Simulation summary

[DFT-PBE] (11-20)-oriented InGaP2 surface (R-3m, No. 166), 5.7 Å film: work function = 4.7 eV
[DFT-PBEsol] (111)-oriented bcc Nb surface, 9.4 Å film: work function = 3.9 eV [lab value: work function = 4.36 eV (bcc, single crystal, (111) face)]
[vdW-DF-cx] (110)-oriented V2MnCo surface (P4/mmm, No. 123), 6.1 Å film: work function = 4.4 eV
[DFT-PBEsol] AuCuSn2 (P-3m1), (10-10) surface, 11.0 Å film: work function = 4.4 eV
[DFT-PBEsol] (110)-oriented Fe3NiB2 surface (Fmm2, No. 42), 5.4 Å film: work function = 4.5 eV
[DFT-PBE] (001)-oriented fcc In surface, 9.6 Å film: work function = 4.0 eV [lab value: In (I4/mmm): work function = 4.1 eV (approximate)]
[DFT-PBE] (11-20)-oriented Ni2H surface (R-3m, No. 166), 5.1 Å film: work function = 4.6 eV
[DFT-PBE] (100)-oriented Ag2CuSn surface (Pmmn, No. 59), 4.7 Å film: work function = 4.4 eV
[DFT (LDA)] GeBi2Te4 (R3m, No. 160), nanosheet, 2 layers (remark: doubtful): work function = 4.4 eV
[PBEsol+D3] fluorite-type Al2Cu (Fm-3m), (110) surface, 6.1 Å film: work function = 4.5 eV
[DFT-PBE] (11-20)-oriented CrSe surface (P6_3/mmc, No. 194), 5.5 Å film (remark: not the ground state): work function = 4.1 eV
[DFT-r2SCAN] Au (Im-3m), (001) surface, 8.3 Å film: work function = 4.9 eV [lab value: Au (fcc, Fm-3m): work function = 5.47 eV (single crystal, (001) face)]
[DFT-PBE] (010)-oriented TiIrO4 surface (Cmmm, No. 65), 9.7 Å film: work function = 5.8 eV
[DFT-r2SCAN] MoN (P63/mmc), (10-10) surface, 7.4 Å film: work function = 4.8 eV [lab value: MoN (phase not stated): work function = 5.33 eV (capacitor top electrode material)]
[DFT-PBE] (100)-oriented YIrCoSi2 surface (I-4m2, No. 119), 9.9 Å film: work function = 4.3 eV
[DFT-r2SCAN] (101)-oriented Th2Al surface (I4/mcm, No. 140), 6.7 Å film: work function = 3.1 eV
[DFT-PBE] (001)-oriented rock-salt ZrN surface (Fm-3m, No. 225), 6.9 Å film: work function = 2.2 eV [lab value: ZrN (Fm-3m): work function = 3.9 eV]
[DFT-PBEsol] (010)-oriented ZrTiNbN3 surface (Imm2, No. 44), 8.9 Å film: work function = 2.7 eV
[DFT-PBEsol] (110)-oriented PdNiGeSi surface (Pmm2, No. 25), 4.6 Å film: work function = 4.8 eV
[WC] Hf3S4Se2, Br on the S site (BrS) (site 3 of 4) in a sheet, 1 in 12 (remark: doubtful): work function = 4.9 eV
[DFT-PBE] (010)-oriented Pt2GeSi surface (P2_1/m, No. 11), 5.5 Å film: work function = 4.7 eV
[r2SCAN+SOC] hcp Ru (P63/mmc), (0001) surface, 10.6 Å film: work function = 4.9 eV [lab value: work function = 5.4 eV (hcp, single crystal, (0001) face)]
[DFT (LDA)] (001)-oriented Cd3SSe2 surface (Immm, No. 71), 11.8 Å film: work function = 5.3 eV
[DFT-PBE] (001)-oriented B20 CoGe surface (P2_13, No. 198), 4.6 Å film: work function = 4.5 eV
[PW91] SnSb (P4/mmm), (100) surface, 9.3 Å film: work function = 4.1 eV
[revPBE] (100)-oriented PtNiSi2 surface (Pmn2_1, No. 31), 7.0 Å film: work function = 4.6 eV
[revPBE] WGeSi (Cmmm), (010) surface, 12.0 Å film: work function = 4.3 eV
[DFT-r2SCAN] Ti (P6/mmm), (11-20) surface, 11.4 Å film: work function = 4.5 eV [lab value: Ti (P63/mmc): work function = 4.2 eV (photoelectric emission)]
[r2SCAN+rVV10] (010)-oriented ScVB2 surface (P2_1/m, No. 11), 7.6 Å film: work function = 3.6 eV
[DFT-r2SCAN] Ca, (110) film, about 10 Å thick: work function = 2.9 eV
[DFT-PBEsol] (11-20)-oriented In2AlP2Sb surface (P-3m1, No. 164), 7.6 Å film: work function = 5.1 eV
[DFT-r2SCAN] (11-20)-oriented NiFe surface (P-6m2, No. 187), 8.6 Å film: work function = 4.2 eV